Calculated properties

wurtzite AlN with La on 25% of the cation sites, with the dopants confined to every second basal plane, stress-free, Al36La12N48 cell
functional: HSE06
remark: the same calculation in r2SCAN+rVV10 missed its lab check
ε$_{xx}$^∞ (x ⊥ c): 5.47
ε$_{zz}$^∞ (z ∥ c): 5.13

amorphous HfO2 with 6.7 OH per nm², bis(ethylcyclopentadienyl)ruthenium adsorbed on a full inhibitor layer of trimethoxy(propyl)silane (bound by Si(nPr)(OMe)3 + H* → SiC5H13O2* + CH4O; 2.5 per nm²), less one molecule per cell,, 1.19 nm² cell, gas at 10 Pa
functional: transition-state theory on r2SCAN+rVV10
remark: not checked against measurements; one patch of a glass that a learned potential made; with estimated vibrations
base-10 logarithm of the equilibrium fractional coverage of the intact adsorbate at 250 °C, without reactions: -5.4

dissociation of adsorbed cyclo[CCHCHCH(O)CHCH] into cyclo[CCCHCH(O)CHCH]* and H* on Mo(110)
functional: harmonic transition-state theory on r2SCAN+rVV10//rev-vdW-DF2
remark: the same calculation in rev-vdW-DF2 missed its lab check on barriers
log10 k$_{f}$(200 °C) in s⁻¹: 9.9
log10 k$_{f}$(300 °C) in s⁻¹: 10.4
log10 k$_{f}$(400 °C) in s⁻¹: 10.8
log10(k$_{rev}$/s⁻¹) at 300 °C, per site at unit coverages: 3.9

the reaction NCCHO* → HCO* + CN* on Cu(111)
functional: harmonic transition-state theory on optB88-vdW//rev-vdW-DF2
remark: the same calculation in rev-vdW-DF2 missed its lab check on barriers
log10 k$_{f}$(200 °C) in s⁻¹: 5.0
log10 k$_{f}$(300 °C) in s⁻¹: 6.4
log10 k$_{f}$(400 °C) in s⁻¹: 7.4
log10(k$_{rev}$/s⁻¹) at 300 °C, per site at unit coverages: 5.4
log10 γ at 300 °C, γ = reaction probability per gas-surface collision: -4.9

a-GaZnO (Ga:Zn = 5:1), O atom (bonded to 3 Ga; 3.92 Å from the defect) at an O vacancy holding one H (charge -1; as H on metal; the missing O was bonded to 3 Ga; nearest metals Ga at 1.5 Å, Ga at 1.7 Å, Ga at 1.9 Å, Ga at 3.3 Å and Ga at 3.5 Å)
functional: r2SCAN
remark: not checked against measurements; a learned potential made the glass; metals trap two of the electrons, and in HSE06 such forms are almost never as stable as charge +1; without the cell's charged background, about 0.2 eV higher per unit of positive charge; with the core hole its sign may differ
initial-state O 1s core-level shift (CLS) from the mean O binding energy in the defect-free film: 0.54 eV
ΔE$_{B}$(O 1s, initial state) with respect to the same site in the defect-free cell: -0.12 eV

Al(hfac)I2 adsorbed on Al-terminated θ-CuAl2(001), hfac: hexafluoroacetylacetonate
functional: optB88-vdW//rev-vdW-DF2
remark: the same calculation in rev-vdW-DF2 missed its lab check; an adsorbate has partly split; some starts fell apart, so it may be short-lived
adsorption energy (negative values indicate binding): -3.25 eV
formation energy (against Al(s), HI(g), H2O(g), CH4(g), HF(g) and H2(g)): 2.33 eV

two-atom system of uncharged As and Ta in free space, lowest-lying electronic state obtained
functional: scalar-relativistic r2SCAN
energy gap between the two lowest electronic configurations found at 0.9 Å: 0.30 eV
energy gap between the two lowest electronic configurations found at 1 Å: 0.60 eV
energy gap between the two lowest electronic configurations found at 1.1 Å: 0.36 eV
energy gap between the two lowest electronic configurations found at 1.2 Å: 0.48 eV
energy gap between the two lowest electronic configurations found at 1.3 Å: 0.07 eV
energy gap between the two lowest electronic configurations found at 1.4 Å: 0.30 eV

rutile TiO2 (space group P42/mnm), vacancy of Ti, charge -1, spin 1/2, about C1 symmetry, nucleus: O with 3 Ti at 1.89 to 2.03 Å, 2.46 Å from the atom with the most spin
functional: HSE06
remark: this charge is never the stable one; the state is in doubt
isotropic hyperfine parameter a for ¹⁷O: -10.7 MHz
electron–nuclear dipolar coupling constant T for ¹⁷O (A∥ = A$_{iso}$ + 2T): -5.34 MHz
local spin population from Voronoi analysis: 0.029 electrons
N$_{s}$↑ − N$_{s}$↓ in the atom's PAW sphere: 0.001 electrons
p contribution to the site's PAW-sphere spin magnetisation: 0.026 electrons

non-crystalline Al$_{2}$O$_{3}$ layer over a non-crystalline SiO$_{2}$ underlayer, Si atom (bonded to 4 O at 1.59 to 1.65 Å; 3.5 Å from the defect's centre; 2.2 Å into the amorphous SiO2 from the interface) at an O vacancy (charge 0; 1.2 Å into the amorphous Al2O3 from the interface) in a stack
functional: PBEsol ΔSCF on HSE06 geometries
remark: atoms' shifts narrowly missed their lab check; one small model of the interface; the frozen core made Si's shifts 12% too large in test molecules
E$_{B}$(Si 2p, with defect) − E$_{B}$(Si 2p, same atom without defect): -0.17 eV
initial-state contribution to the Si 2p core-level shift relative to the same atom without the defect: -0.08 eV
Si 2p ΔBE, final-state part (with defect minus without, same atom): -0.09 eV

amorphous Al2O3 on amorphous InGaZnO4, Al atom (bonded to 3 O at 1.75 to 1.79 Å and 1 N at 1.85 Å; bonded to the added N; 3.7 Å into the amorphous Al2O3 from the interface) at an O vacancy with added N (charge -1; 2.6 Å into the amorphous Al2O3 from the interface) in a stack
functional: r2SCAN ΔSCF on HSE06 geometries
remark: atoms' shifts narrowly missed their lab check; one small model of the interface; includes a wider rearrangement of the stack; the frozen core made Al's shifts 12% off in test molecules
Al 2p binding energy shift relative to the average inside the defect-free amorphous Al$_{2}$O$_{3}$: -0.77 eV

mono-Cl-terminated Ge(100)-(2×1) (one Cl bonded to each dimer atom), etch step (*Ge)GeCl3 + *Ge-Cl → *Ge-*Ge + GeCl4(g), where the two that stay were already bonded before the step (GeCl4 leaving, with a neighbour's Cl; once the site has reacted with 2 Cl2), 1.28 nm² supercell
functional: r2SCAN+rVV10
remark: includes the strain of a crowded layer
zero-point-energy contribution to the activation barrier: -0.03 eV
ΔE$_{ZPE}$ for the reaction to the separated products: -0.03 eV

Hf$_{2}$Si$_{2}$O$_{5}$N$_{2}$ with an amorphous structure, reaction Hf-O + H2O → Hf-OH + H-O of one molecule with one Hf-O bond, minimum encountered when sampling such bonds
functional: r2SCAN on r2SCAN+rVV10 geometries
remark: the same calculation in r2SCAN+rVV10 missed its lab check on reaction energies; a learned potential made the glass; the search is unsure in glasses with a metal; the attacked bond doesn't fully break
energy of reaction from the separated gas molecule and glass, negative when energetically favored: -2.14 eV